cluster of 6 Al atoms on Ag(111), minimum-energy configuration found, non-reacted with the surface by r2SCAN+rVV10 (remark: this method missed its lab check) → Eb/n relative to isolated adatoms (positive = attractive) 0.80 eV, energy cost of splitting off one atom as an isolated adatom 1.17 eV, energy per metal atom referenced to the bulk phase of the metal 0.29 eV, binding energy per atom relative to free atoms (positive = bound) 3.44 eV, fragmentation energy into adsorbed clusters of 4 and 2 atoms 1.66 eV, fragmentation energy into adsorbed clusters of 3 and 3 atoms 1.80 eV
graphene with an adsorbed Pd_4 cluster, minimum-energy configuration found, non-reacted with the surface by rev-vdW-DF2 (remark: the same calculation in r2SCAN+rVV10 missed its lab check) → Eb/n relative to isolated adatoms (positive = attractive) 0.73 eV, energy cost of splitting off one atom as an isolated adatom 1.59 eV, energy per metal atom referenced to the bulk phase of the metal 1.97 eV, binding energy per atom relative to free atoms (positive = bound) 2.05 eV, fragmentation energy into adsorbed clusters of 2 and 2 atoms 1.83 eV
6-atom Ir cluster supported on α-cristobalite SiO2(101) with a single-silanol density of 4.9 nm⁻², minimum-energy configuration found, non-reacted with the surface by PBEsol (remark: the same calculation in r2SCAN+rVV10 missed its lab check; may include a change of the surface itself; rests on an intact structure that is metastable against reacting with the surface; a cluster reacted with the surface in this method; the flat form isn't level) → Eb/n relative to isolated adatoms (positive = attractive) 2.99 eV, energy cost of splitting off one atom as an isolated adatom 4.95 eV, energy per metal atom referenced to the bulk phase of the metal 3.27 eV, binding energy per atom relative to free atoms (positive = bound) 5.11 eV, fragmentation energy into adsorbed clusters of 4 and 2 atoms 5.31 eV, fragmentation energy into adsorbed clusters of 3 and 3 atoms 6.08 eV
cluster of 3 Sn atoms on the bare MgO(100) surface, minimum-energy configuration found, non-reacted with the surface by rev-vdW-DF2 (remark: the same calculation in r2SCAN+rVV10 missed its lab check) → Eb/n relative to isolated adatoms (positive = attractive) 1.07 eV, energy cost of splitting off one atom as an isolated adatom 1.32 eV
2-atom Ti cluster on a θ-TaN(0001) slab whose next N plane is replaced entirely by NH, lowest-energy configuration found, surface reaction allowed by r2SCAN+rVV10 (remark: this method missed its lab check; it reacts with the surface, and a lower structure may well be missing; the program warned about an electronic state; the slab's magnetism may be an artefact; an idealized termination) → Eb/n relative to isolated adatoms (positive = attractive) 0.04 eV, energy per metal atom referenced to the bulk phase of the metal -1.73 eV, binding energy per atom relative to free atoms (positive = bound) 6.61 eV
cluster of 4 Cu atoms on Ir(111), minimum-energy configuration found, non-reacted with the surface by RPBE (remark: the same calculation in r2SCAN+rVV10 missed its lab check) → Eb/n relative to isolated adatoms (positive = attractive) 0.16 eV, energy cost of splitting off one atom as an isolated adatom 0.21 eV, energy per metal atom referenced to the bulk phase of the metal 0.14 eV, binding energy per atom relative to free atoms (positive = bound) 2.90 eV, fragmentation energy into adsorbed clusters of 2 and 2 atoms 0.42 eV
Cu_5/Si(100)-(2×1) with each dimer capped by one OH and one H, all OH groups lying along one side of the row, minimum-energy configuration found, non-reacted with the surface by rev-vdW-DF2 (remark: the same calculation in r2SCAN+rVV10 missed its lab check; an atom lies within the surface; includes the cost of raising sunken adatoms to the surface; rests on an intact structure that is metastable against reacting with the surface) → Eb/n relative to isolated adatoms (positive = attractive) 0.63 eV
a 3-atom Ir cluster on bare β-Si3N4(0001), lowest form found, unreacted with the surface by PBEsol (remark: the same calculation in r2SCAN+rVV10 missed its lab check; the surface is metastable, as it has a lower form) → Eb/n relative to isolated adatoms (positive = attractive) 0.30 eV, energy cost of splitting off one atom as an isolated adatom 0.26 eV, energy per metal atom referenced to the bulk phase of the metal 1.21 eV, binding energy per atom relative to free atoms (positive = bound) 7.17 eV
cluster of 4 In atoms on the bare GaN(10-10) surface, minimum-energy configuration found, non-reacted with the surface by r2SCAN+rVV10 (remark: this method missed its lab check) → Eb/n relative to isolated adatoms (positive = attractive) 0.36 eV, energy cost of splitting off one atom as an isolated adatom 0.69 eV, binding energy per atom relative to free atoms (positive = bound) 2.68 eV, fragmentation energy into adsorbed clusters of 2 and 2 atoms 1.10 eV
Sn_2 on tetragonal W2N (β-Mo2N type), clean (001) surface, minimum-energy configuration found, non-reacted with the surface by RPBE (remark: the same calculation in r2SCAN+rVV10 missed its lab check; the surface is metastable, as it has a lower form) → Eb/n relative to isolated adatoms (positive = attractive) -0.45 eV, energy cost of splitting off one atom as an isolated adatom -0.90 eV, binding energy per atom relative to free atoms (positive = bound) 3.47 eV
a 2-atom Al cluster on a free monolayer of MoS2, with one top S in 16 missing, lowest form found, unreacted with the surface by rev-vdW-DF2 (remark: the same calculation in r2SCAN+rVV10 missed its lab check; each separated part has a vacancy of its own; the flat form isn't level) → Eb/n relative to isolated adatoms (positive = attractive) 0.28 eV, energy cost of splitting off one atom as an isolated adatom 0.56 eV
Rh2 adsorbed on the fluorinated α-Al2O3(0001) surface with 15.3 bridging F atoms per nm², minimum-energy configuration found, non-reacted with the surface by rev-vdW-DF2 (remark: the same calculation in r2SCAN+rVV10 missed its lab check) → Eb/n relative to isolated adatoms (positive = attractive) 1.71 eV, energy cost of splitting off one atom as an isolated adatom 3.41 eV, energy per metal atom referenced to the bulk phase of the metal 4.28 eV, binding energy per atom relative to free atoms (positive = bound) 1.83 eV
a 4-atom Co cluster on bare β-Mo2N(001), lowest form found, unreacted with the surface by RPBE (remark: the same calculation in r2SCAN+rVV10 missed its lab check; rests on an intact structure that is metastable against reacting with the surface) → Eb/n relative to isolated adatoms (positive = attractive) 0.29 eV, energy cost of splitting off one atom as an isolated adatom 0.59 eV, energy per metal atom referenced to the bulk phase of the metal 0.87 eV, binding energy per atom relative to free atoms (positive = bound) 3.48 eV, fragmentation energy into adsorbed clusters of 2 and 2 atoms 1.20 eV
cluster of 2 W atoms on the bare AlN(10-10) surface, minimum-energy configuration found, non-reacted with the surface by r2SCAN+rVV10 (remark: this method missed its lab check) → Eb/n relative to isolated adatoms (positive = attractive) 1.46 eV, energy cost of splitting off one atom as an isolated adatom 2.92 eV, energy per metal atom referenced to the bulk phase of the metal 3.61 eV, binding energy per atom relative to free atoms (positive = bound) 4.74 eV
3-atom Cu cluster on Ru(0001), with a full layer of H in fcc hollows, minimum-energy configuration found, non-reacted with the surface by PBEsol (remark: the same calculation in r2SCAN+rVV10 missed its lab check) → Eb/n relative to isolated adatoms (positive = attractive) 0.44 eV, energy per metal atom referenced to the bulk phase of the metal 0.82 eV, binding energy per atom relative to free atoms (positive = bound) 3.25 eV
6-atom Ir cluster on TiN(111), with a full layer of O in the places of the next N, and H on one O in three, minimum-energy configuration found, non-reacted with the surface by r2SCAN+rVV10 (remark: this method missed its lab check; a larger cell may hold a lower, longer shape; rests on an intact structure that is metastable against reacting with the surface; an idealized termination) → Eb/n relative to isolated adatoms (positive = attractive) 3.19 eV, energy per metal atom referenced to the bulk phase of the metal 3.01 eV, binding energy per atom relative to free atoms (positive = bound) 4.56 eV, fragmentation energy into adsorbed clusters of 4 and 2 atoms 4.80 eV, fragmentation energy into adsorbed clusters of 3 and 3 atoms 4.86 eV
Pt_5/ML-WSe2 (ML = monolayer), minimum-energy configuration found, non-reacted with the surface by r2SCAN+rVV10 (remark: this method missed its lab check) → Eb/n relative to isolated adatoms (positive = attractive) 1.18 eV, energy cost of splitting off one atom as an isolated adatom 1.35 eV, energy per metal atom referenced to the bulk phase of the metal 2.26 eV, binding energy per atom relative to free atoms (positive = bound) 3.85 eV, fragmentation energy into adsorbed clusters of 3 and 2 atoms 3.02 eV
cluster of 2 Ag atoms on Mo(110), minimum-energy configuration found, non-reacted with the surface by PBEsol (remark: the same calculation in r2SCAN+rVV10 missed its lab check) → Eb/n relative to isolated adatoms (positive = attractive) 0.07 eV, energy cost of splitting off one atom as an isolated adatom 0.13 eV, energy per metal atom referenced to the bulk phase of the metal -0.02 eV, binding energy per atom relative to free atoms (positive = bound) 3.11 eV
cluster of 5 Mg atoms on W(110), minimum-energy configuration found, non-reacted with the surface by RPBE (remark: the same calculation in r2SCAN+rVV10 missed its lab check) → Eb/n relative to isolated adatoms (positive = attractive) 0.10 eV, energy cost of splitting off one atom as an isolated adatom 0.20 eV, energy per metal atom referenced to the bulk phase of the metal -0.53 eV, binding energy per atom relative to free atoms (positive = bound) 1.86 eV, fragmentation energy into adsorbed clusters of 3 and 2 atoms 0.24 eV
cluster of 6 W atoms on Cu(100), minimum-energy configuration found, non-reacted with the surface by PBEsol (remark: the same calculation in r2SCAN+rVV10 missed its lab check; rests on an intact structure that is metastable against reacting with the surface) → Eb/n relative to isolated adatoms (positive = attractive) 2.75 eV, energy cost of splitting off one atom as an isolated adatom 3.08 eV, energy per metal atom referenced to the bulk phase of the metal 2.24 eV, binding energy per atom relative to free atoms (positive = bound) 6.90 eV, fragmentation energy into adsorbed clusters of 4 and 2 atoms 2.41 eV, fragmentation energy into adsorbed clusters of 3 and 3 atoms 2.91 eV
Pt_2/Ge(100)-p(2×2), clean, asymmetric dimers, lowest-energy configuration found, surface reaction allowed by r2SCAN+rVV10 (remark: this method missed its lab check; an atom lies within the surface; may include a change of the surface itself; it reacts with the surface, and a lower structure may well be missing) → Eb/n relative to isolated adatoms (positive = attractive) 0.69 eV
6-atom tungsten cluster supported on monolayer HfS2 in the 1T phase, minimum-energy configuration found, non-reacted with the surface by r2SCAN+rVV10 (remark: this method missed its lab check; rests on an intact structure that is metastable against reacting with the surface) → Eb/n relative to isolated adatoms (positive = attractive) 0.99 eV, energy cost of splitting off one atom as an isolated adatom 2.17 eV, energy per metal atom referenced to the bulk phase of the metal 3.02 eV, binding energy per atom relative to free atoms (positive = bound) 5.33 eV, fragmentation energy into adsorbed clusters of 4 and 2 atoms 4.44 eV, fragmentation energy into adsorbed clusters of 3 and 3 atoms 4.46 eV
cluster of 6 Ti atoms on Ta(110), minimum-energy configuration found, non-reacted with the surface by RPBE (remark: the same calculation in r2SCAN+rVV10 missed its lab check) → Eb/n relative to isolated adatoms (positive = attractive) 0.37 eV, energy cost of splitting off one atom as an isolated adatom 0.32 eV, energy per metal atom referenced to the bulk phase of the metal 0.02 eV, binding energy per atom relative to free atoms (positive = bound) 4.80 eV, fragmentation energy into adsorbed clusters of 4 and 2 atoms 0.48 eV, fragmentation energy into adsorbed clusters of 3 and 3 atoms 0.44 eV
Co_6/ML-MoSe2 (ML = monolayer), minimum-energy configuration found, non-reacted with the surface by PBEsol (remark: the same calculation in r2SCAN+rVV10 missed its lab check; a cluster changed between flat and heaped in this method; the flat form isn't level) → Eb/n relative to isolated adatoms (positive = attractive) 0.80 eV, energy per metal atom referenced to the bulk phase of the metal 2.08 eV, binding energy per atom relative to free atoms (positive = bound) 3.74 eV
cluster of 2 Al atoms on the bare InP(110) surface, minimum-energy configuration found, non-reacted with the surface by PBEsol (remark: the same calculation in r2SCAN+rVV10 missed its lab check; may include a change of the surface itself; the flat form isn't level) → Eb/n relative to isolated adatoms (positive = attractive) 0.13 eV, energy cost of splitting off one atom as an isolated adatom 0.26 eV
Cu_4/ML-WS2 (ML = monolayer), minimum-energy configuration found, non-reacted with the surface by PBEsol (remark: the same calculation in r2SCAN+rVV10 missed its lab check) → Eb/n relative to isolated adatoms (positive = attractive) 0.80 eV, energy cost of splitting off one atom as an isolated adatom 1.34 eV, energy per metal atom referenced to the bulk phase of the metal 1.76 eV, binding energy per atom relative to free atoms (positive = bound) 2.32 eV, fragmentation energy into adsorbed clusters of 2 and 2 atoms 1.45 eV
Ti_3 adsorbed on a 2D h-BN monolayer, minimum-energy configuration found, non-reacted with the surface by r2SCAN+rVV10 (remark: this method missed its lab check) → Eb/n relative to isolated adatoms (positive = attractive) 1.35 eV, energy cost of splitting off one atom as an isolated adatom 2.85 eV, energy per metal atom referenced to the bulk phase of the metal 2.69 eV, binding energy per atom relative to free atoms (positive = bound) 2.18 eV
cluster of 5 Ru atoms on the bare NiAl(110) surface, minimum-energy configuration found, non-reacted with the surface by r2SCAN+rVV10 (remark: this method missed its lab check) → Eb/n relative to isolated adatoms (positive = attractive) 0.61 eV, energy cost of splitting off one atom as an isolated adatom 0.62 eV, energy per metal atom referenced to the bulk phase of the metal 1.52 eV, binding energy per atom relative to free atoms (positive = bound) 5.16 eV, fragmentation energy into adsorbed clusters of 3 and 2 atoms 1.92 eV
Sb_4 cluster on the clean m-HfO2(-111) surface, minimum-energy configuration found, non-reacted with the surface by HSE06+D3(BJ)//r2SCAN+rVV10 (remark: the same calculation in r2SCAN+rVV10 missed its lab check) → Eb/n relative to isolated adatoms (positive = attractive) 1.27 eV, binding energy per atom relative to free atoms (positive = bound) 2.65 eV, fragmentation energy into adsorbed clusters of 2 and 2 atoms 1.48 eV
cluster of 6 Ru atoms on bare CoSi2(111) ending in Si-Co-Si, minimum-energy configuration found, non-reacted with the surface by r2SCAN+rVV10 (remark: this method missed its lab check; the flat form isn't level) → Eb/n relative to isolated adatoms (positive = attractive) -0.67 eV, energy cost of splitting off one atom as an isolated adatom -0.75 eV, energy per metal atom referenced to the bulk phase of the metal 0.40 eV, binding energy per atom relative to free atoms (positive = bound) 6.27 eV
cluster of 5 Rh atoms on Ti(0001), minimum-energy configuration found, non-reacted with the surface by PBEsol (remark: the same calculation in r2SCAN+rVV10 missed its lab check; includes a change of the slab's own moment; a larger cell may hold a lower, longer shape; the program warned about an electronic state; the slab's magnetism may be an artefact) → Eb/n relative to isolated adatoms (positive = attractive) -0.05 eV, energy cost of splitting off one atom as an isolated adatom -0.09 eV
cluster of 3 Rh atoms on the bare GaAs(110) surface, lowest-energy configuration found, surface reaction allowed by PBEsol (remark: the same calculation in r2SCAN+rVV10 missed its lab check; an atom lies within the surface; it reacts with the surface, and a lower structure may well be missing; the program warned about an electronic state) → Eb/n relative to isolated adatoms (positive = attractive) 0.55 eV, energy per metal atom referenced to the bulk phase of the metal 0.59 eV, binding energy per atom relative to free atoms (positive = bound) 6.09 eV